Calculated properties

We ran r2SCAN+rVV10 on a Si atom (bonded to H and 3 N) of intact adsorbed SiH(NMe2)3 on clean Si(100)-p(2×2) with buckled dimers (adsorbed at an areal density of 0.85/nm²) (remark: at best metastable, as a reacted form is lower) and found that its d(Si–H) is 1.46 Å, its shortest Si–N bond is 1.70 Å, its Si-N bond length (max) is 1.84 Å and its vertical position with respect to the top non-H surface atom prior to adsorption is 2.1 Å.